Ca5Al2Bi6 (Pbam), face: (0 1 0) / r2SCAN+rVV10 / share of the equilibrium shape on {010}: 0.0 %
molybdenum diphosphide (MoP₂) (Cmc2₁), face: (0 1 0) / DFT-r2SCAN / share of the equilibrium shape on {010}: 23 %